LAK + Boltzmann transport with a constant mean free path gives cubic Li2CdSn (Fm-3m) (DFT-r2SCAN optimised crystal structure) (remark: not checked against measurements; the lattice has imaginary phonons at 295 K in one or more functionals) a transverse orbital magnetoresistance Δρ/ρ at Bλ = 100 T nm (averaged over three axes) of 1.6 %, a transverse orbital magnetoresistance Δρ/ρ at Bλ = 1000 T nm (averaged over three axes) of 38 %, a longitudinal orbital MR (three-axis average, field × mean free path = 100 T nm) of 1.2 % and a longitudinal orbital MR (three-axis average, field × mean free path = 1000 T nm) of 15 %. r2SCAN + Boltzmann transport with a constant mean free path gives Ba-I (DFT-r2SCAN optimised crystal structure) (remark: not checked against measurements; the structure isn't fully relaxed) a transverse orbital magnetoresistance Δρ/ρ at Bλ = 100 T nm (averaged over three axes) of 0.55 %, a transverse orbital magnetoresistance Δρ/ρ at Bλ = 1000 T nm (averaged over three axes) of 30 %, a longitudinal orbital MR (three-axis average, field × mean free path = 100 T nm) of 0.37 % and a longitudinal orbital MR (three-axis average, field × mean free path = 1000 T nm) of 17 %. LAK + Boltzmann transport with a constant mean free path gives SrZn2 (Imma) (r2SCAN structure, axes a < c < b) (remark: not checked against measurements) a transverse orbital magnetoresistance Δρ/ρ at Bλ = 100 T nm (averaged over three axes) of 2.8 %, a transverse orbital magnetoresistance Δρ/ρ at Bλ = 1000 T nm (averaged over three axes) of 66 %, a longitudinal orbital MR (three-axis average, field × mean free path = 100 T nm) of 1.5 % and a longitudinal orbital MR (three-axis average, field × mean free path = 1000 T nm) of 22 %. LAK + Boltzmann transport with a constant mean free path gives L10 TiAl (DFT-r2SCAN optimised crystal structure) (remark: not checked against measurements) a transverse orbital magnetoresistance Δρ/ρ at Bλ = 100 T nm (averaged over three axes) of 0.63 %, a transverse orbital magnetoresistance Δρ/ρ at Bλ = 1000 T nm (averaged over three axes) of 19 %, a longitudinal orbital MR (three-axis average, field × mean free path = 100 T nm) of 0.36 % and a longitudinal orbital MR (three-axis average, field × mean free path = 1000 T nm) of 11 %. LAK + Boltzmann transport with a constant mean free path predicts that hexagonal NiRhP (P-62m) (DFT-r2SCAN optimised crystal structure) (remark: not checked against measurements) has a transverse orbital magnetoresistance Δρ/ρ at Bλ = 100 T nm (averaged over three axes) of 0.96 %, a transverse orbital magnetoresistance Δρ/ρ at Bλ = 1000 T nm (averaged over three axes) of 43 %, a longitudinal orbital MR (three-axis average, field × mean free path = 100 T nm) of 0.19 % and a longitudinal orbital MR (three-axis average, field × mean free path = 1000 T nm) of 4.6 %. r2SCAN+SOC + Boltzmann transport with a constant mean free path predicts that tetragonal CsCu4S3 (P4/mmm) (DFT-r2SCAN optimised crystal structure) (remark: not checked against measurements) has a transverse orbital magnetoresistance Δρ/ρ at Bλ = 100 T nm (averaged over three axes) of 1.1 %, a transverse orbital magnetoresistance Δρ/ρ at Bλ = 1000 T nm (averaged over three axes) of 42 %, a longitudinal orbital MR (three-axis average, field × mean free path = 100 T nm) of 0.27 % and a longitudinal orbital MR (three-axis average, field × mean free path = 1000 T nm) of 6.0 %. HSE06 + Boltzmann transport with a constant mean free path predicts that hexagonal Zr5Sn3S (P63/mcm) (DFT-r2SCAN optimised crystal structure) (remark: not checked against measurements) has a transverse orbital magnetoresistance Δρ/ρ at Bλ = 100 T nm (averaged over three axes) of 2.9 %, a transverse orbital magnetoresistance Δρ/ρ at Bλ = 1000 T nm (averaged over three axes) of 60 %, a longitudinal orbital MR (three-axis average, field × mean free path = 100 T nm) of 1.6 % and a longitudinal orbital MR (three-axis average, field × mean free path = 1000 T nm) of 28 %. r2SCAN+SOC + Boltzmann transport with a constant mean free path gives tetragonal Ta5Ga3 (I4/mcm) (DFT-r2SCAN optimised crystal structure) (remark: not checked against measurements) a transverse orbital magnetoresistance Δρ/ρ at Bλ = 100 T nm (averaged over three axes) of 2.6 %, a transverse orbital magnetoresistance Δρ/ρ at Bλ = 1000 T nm (averaged over three axes) of 66 %, a longitudinal orbital MR (three-axis average, field × mean free path = 100 T nm) of 1.2 % and a longitudinal orbital MR (three-axis average, field × mean free path = 1000 T nm) of 25 %. LAK + Boltzmann transport with a constant mean free path gives orthorhombic ScRuSi (Pnma) (r2SCAN-relaxed structure, b < a < c) (remark: not checked against measurements) a transverse orbital magnetoresistance Δρ/ρ at Bλ = 100 T nm (averaged over three axes) of 1.4 %, a transverse orbital magnetoresistance Δρ/ρ at Bλ = 1000 T nm (averaged over three axes) of 41 %, a longitudinal orbital MR (three-axis average, field × mean free path = 100 T nm) of 0.77 % and a longitudinal orbital MR (three-axis average, field × mean free path = 1000 T nm) of 18 %. LAK + Boltzmann transport with a constant mean free path predicts that L12 Pt3Ag (Pm-3m) (r2SCAN structure) (remark: not checked against measurements) has a transverse orbital magnetoresistance Δρ/ρ at Bλ = 100 T nm (averaged over three axes) of 2.4 %, a transverse orbital magnetoresistance Δρ/ρ at Bλ = 1000 T nm (averaged over three axes) of 53 %, a longitudinal orbital MR (three-axis average, field × mean free path = 100 T nm) of 1.0 % and a longitudinal orbital MR (three-axis average, field × mean free path = 1000 T nm) of 19 %. PBEsol + Boltzmann transport with a constant mean free path predicts that RhGa3 (Cmcm) (r2SCAN structure, axes a < c < b) (remark: not checked against measurements) has a transverse orbital magnetoresistance Δρ/ρ at Bλ = 100 T nm (averaged over three axes) of 1.1 %, a transverse orbital magnetoresistance Δρ/ρ at Bλ = 1000 T nm (averaged over three axes) of 38 %, a longitudinal orbital MR (three-axis average, field × mean free path = 100 T nm) of 0.59 % and a longitudinal orbital MR (three-axis average, field × mean free path = 1000 T nm) of 15 %. PBEsol + Boltzmann transport with a constant mean free path gives LaSn2 (Cmmm) (r2SCAN structure, axes a < c < b) (remark: not checked against measurements) a transverse orbital magnetoresistance Δρ/ρ at Bλ = 100 T nm (averaged over three axes) of 2.8 %, a transverse orbital magnetoresistance Δρ/ρ at Bλ = 1000 T nm (averaged over three axes) of 56 %, a longitudinal orbital MR (three-axis average, field × mean free path = 100 T nm) of 1.3 % and a longitudinal orbital MR (three-axis average, field × mean free path = 1000 T nm) of 18 %. r2SCAN+SOC + Boltzmann transport with a constant mean free path gives hexagonal WNiP2 (P63/mmc) (DFT-r2SCAN optimised crystal structure) (remark: not checked against measurements) a transverse orbital magnetoresistance Δρ/ρ at Bλ = 100 T nm (averaged over three axes) of 1.2 %, a transverse orbital magnetoresistance Δρ/ρ at Bλ = 1000 T nm (averaged over three axes) of 58 %, a longitudinal orbital MR (three-axis average, field × mean free path = 100 T nm) of 0.52 % and a longitudinal orbital MR (three-axis average, field × mean free path = 1000 T nm) of 14 %. r2SCAN+SOC + Boltzmann transport with a constant mean free path predicts that hexagonal Y3Ni7B2 (P63/mmc) (DFT-r2SCAN optimised crystal structure) (remark: not checked against measurements) has a transverse orbital magnetoresistance Δρ/ρ at Bλ = 100 T nm (averaged over three axes) of 3.8 %, a transverse orbital magnetoresistance Δρ/ρ at Bλ = 1000 T nm (averaged over three axes) of 69 %, a longitudinal orbital MR (three-axis average, field × mean free path = 100 T nm) of 1.6 % and a longitudinal orbital MR (three-axis average, field × mean free path = 1000 T nm) of 21 %. PBEsol + Boltzmann transport with a constant mean free path predicts that fluorite-type CoSi2 (Fm-3m) (DFT-r2SCAN optimised crystal structure) (remark: not checked against measurements) has a transverse orbital magnetoresistance Δρ/ρ at Bλ = 100 T nm (averaged over three axes) of 0.21 %, a transverse orbital magnetoresistance Δρ/ρ at Bλ = 1000 T nm (averaged over three axes) of 7.7 %, a longitudinal orbital MR (three-axis average, field × mean free path = 100 T nm) of 0.16 % and a longitudinal orbital MR (three-axis average, field × mean free path = 1000 T nm) of 6.1 %. PBEsol + Boltzmann transport with a constant mean free path predicts that CsCl-type MgRh (DFT-r2SCAN optimised crystal structure) (remark: not checked against measurements) has a transverse orbital magnetoresistance Δρ/ρ at Bλ = 100 T nm (averaged over three axes) of 0.37 %, a transverse orbital magnetoresistance Δρ/ρ at Bλ = 1000 T nm (averaged over three axes) of 18 %, a longitudinal orbital MR (three-axis average, field × mean free path = 100 T nm) of 0.061 % and a longitudinal orbital MR (three-axis average, field × mean free path = 1000 T nm) of 2.0 %.